GAM gives Y4Si3Ge (Cm) a DOS near EF (about ±0.4 eV) of 0.506 states/eV per atom and an alloy formation enthalpy from the Cmcm parent compounds YSi and YGe of 18.48 meV atom⁻¹.
r2SCAN meta-GGA predicts that Cu2Co2PtMn (P4/mmm) has a DOS near EF (about ±0.4 eV) of 0.630 states/eV per atom, a spin polarization ratio near the Fermi energy of -55.44 %, a Γ-point frequency of the computational cell's topmost phonon branch of 296.6 cm-1 and a largest local magnetic moment (spin contribution) of 3.834 μB.
r2SCAN meta-GGA predicts that La2Rh4Zn5In (Cmmm) has a DOS near EF (about ±0.4 eV) of 0.526 states/eV per atom and a Γ-point frequency of the computational cell's topmost phonon branch of 251.2 cm-1.
r2SCAN+D3(BJ) predicts that Hf3ZrAu4Al4 (Imm2) has a DOS near EF (about ±0.4 eV) of 0.490 states/eV per atom and an alloy formation enthalpy from the P-6m2 parent compounds ZrAuAl and HfAuAl of -0.547 meV atom⁻¹.
HSE06 hybrid DFT predicts that NbCo2Ga (I4/mmm) has a DOS near EF (about ±0.4 eV) of 0.301 states/eV per atom, a spin polarization ratio near the Fermi energy of -22.94 % and a largest local magnetic moment (spin contribution) of 1.474 μB.
WC predicts that P4Se3O4 (Amm2) has a DOS near EF (about ±0.4 eV) of 0.350 states/eV per atom.
WC gives La2Pt2Mg (C2/m) a DOS near EF (about ±0.4 eV) of 0.764 states/eV per atom.
PBEsol+SOC gives La10CuAu (I4/mmm) a DOS near EF (about ±0.4 eV) of 1.461 states/eV per atom.
DFT (PBEsol) predicts that Mg2NiAl3 (P6_3/mmc) has a DOS near EF (about ±0.4 eV) of 0.330 states/eV per atom, a GH of 50.25 GPa, an aggregate Young's modulus Y (VRH) of 126.3 GPa, an elastic tensor component C11 of 149.6 GPa, an elastic tensor component C12 of 59.37 GPa and an elastic tensor component C13 of 44.91 GPa.
r2SCAN meta-GGA predicts that SrGa4 (Fmmm) (remark: doubtful) has a DOS near EF (about ±0.4 eV) of 0.193 states/eV per atom.
r2SCAN meta-GGA predicts that Gd3GaC (Pm-3m) has a DOS near EF (about ±0.4 eV) of 0.502 states/eV per atom, a spin polarization ratio near the Fermi energy of -19.30 %, a Γ-point frequency of the computational cell's topmost phonon branch of 481.1 cm-1 and a largest local magnetic moment (spin contribution) of 7.011 μB.
r2SCAN+rVV10 predicts that Ge3SbGaTe6 (R3m) has a DOS near EF (about ±0.4 eV) of 0.302 states/eV per atom.
DFT (PBEsol) predicts that Ta3WO6 (R3) has a DOS near EF (about ±0.4 eV) of 0.535 states/eV per atom, an elastic tensor component C11 of 315.3 GPa, an elastic tensor component C12 of 254.2 GPa, an elastic tensor component C13 of 202.7 GPa, an elastic tensor component C33 of 509.9 GPa and an elastic tensor component C44 of 109.4 GPa.
HSE06 hybrid DFT gives Ca2La4In2SO (I4/mmm) a DOS near EF (about ±0.4 eV) of 0.439 states/eV per atom and a Γ-point frequency of the computational cell's topmost phonon branch of 345.7 cm-1.
r2SCAN meta-GGA gives Mg2Pd3As (C2/m) a DOS near EF (about ±0.4 eV) of 0.340 states/eV per atom and a Γ-point frequency of the computational cell's topmost phonon branch of 290.5 cm-1.
HSE06 hybrid DFT gives Sc2MnAgC (P4/mmm) (+1% uniaxial strain along [001]) a DOS near EF (about ±0.4 eV) of 0.426 states/eV per atom, a largest local magnetic moment (spin contribution) of 3.642 μB, a strain energy of 0.957 meV atom⁻¹ and a uniaxial normal stress (compression negative) of 1.765 GPa.
r2SCAN meta-GGA gives Zr2CoAl8 (P4/mmm) a DOS near EF (about ±0.4 eV) of 0.342 states/eV per atom.
mBEEF predicts that La2NiIr (Cm) has a DOS near EF (about ±0.4 eV) of 1.020 states/eV per atom.
SCAN predicts that B7P2N3Sb2 (R3m) has a DOS near EF (about ±0.4 eV) of 0.135 states/eV per atom.
r2SCAN meta-GGA gives Nb3VAu4Al4 (C2/m) a DOS near EF (about ±0.4 eV) of 0.628 states/eV per atom, a spin polarization ratio near the Fermi energy of 0.56 %, a Γ-point frequency of the computational cell's topmost phonon branch of 336.3 cm-1, a largest local magnetic moment (spin contribution) of 2.418 μB and an alloy formation enthalpy from the P63/mmc parent compounds NbAuAl and VAuAl of 0.894 meV atom⁻¹.
DFT (PBEsol) predicts that CaIr2Ge2 (Fmmm) has a DOS near EF (about ±0.4 eV) of 0.304 states/eV per atom and a Γ-point frequency of the computational cell's topmost phonon branch of 283.5 cm-1.
r2SCAN+SOC gives Pb4Zn2Se5Te (P-3m1) (on the lattice of Pb4Cd2Se5Te) a DOS near EF (about ±0.4 eV) of 0.073 states/eV per atom.
HSE06 hybrid DFT predicts that VP (P-6m2) has a DOS near EF (about ±0.4 eV) of 0.281 states/eV per atom.
optB86b-vdW predicts that Zr6Ga2FeN3 (C2/m) has a DOS near EF (about ±0.4 eV) of 0.502 states/eV per atom, a spin polarization ratio near the Fermi energy of -1.75 % and a largest local magnetic moment (spin contribution) of 2.360 μB.
HSE06 hybrid DFT gives LaRh2ZnIn2 (Cccm) (remark: doubtful) a DOS near EF (about ±0.4 eV) of 0.483 states/eV per atom.
DFT (PBEsol) gives W3Zn2CdMg6 (Fmmm) a DOS near EF (about ±0.4 eV) of 0.816 states/eV per atom.
HISS gives Hf3ZrTi2Au3Cu3 (Cmm2) (+1.2% uniaxial strain along [001]) a DOS near EF (about ±0.4 eV) of 0.407 states/eV per atom, a strain energy of 1.104 meV atom⁻¹ and a uniaxial normal stress (compression negative) of 1.582 GPa.
DFT (PBEsol) gives RuSbAs (P21/c) a DOS near EF (about ±0.4 eV) of 0.681 states/eV per atom, a GH of 41.47 GPa, an aggregate Young's modulus Y (VRH) of 112.6 GPa, a Poisson's ratio (Hill) of 0.358, an isotropic aggregate VP of 4.702 km/s and a polycrystalline shear wave velocity of 2.213 km/s.
WC predicts that Y4SiGe3 (Cm) has a DOS near EF (about ±0.4 eV) of 0.526 states/eV per atom.
DFT (PBEsol) gives Sr3LaFe4C4 (I4mm) (on the lattice of Ca3LaFe4C4) a DOS near EF (about ±0.4 eV) of 0.831 states/eV per atom.
TM predicts that Ti3AlN2 (P63/mmc) (on the lattice of Ti3GaN2) has a DOS near EF (about ±0.4 eV) of 0.446 states/eV per atom.
OFR2 gives SrZnInGa2 (C2) a DOS near EF (about ±0.4 eV) of 0.298 states/eV per atom.